DFT results

InGa2BAs4 (space group Pm, #6) was studied in rMS-RPBEl, where its calculated band gap equals 0.00 eV.
Within r2SCAN+D3(BJ), rock-salt ZnO is found to have a highest Gamma-point phonon wavenumber of the calculated cell of 506.5 cm⁻¹.